Computed values

r2SCAN gives the Ti2WB2(201) surface in P4/mbm a surface formation energy of 3.06 J m⁻².

r²SCAN+rVV10 predicts that ScNi4In in F-43m has an atomic volume of 13.2 Å³/atom.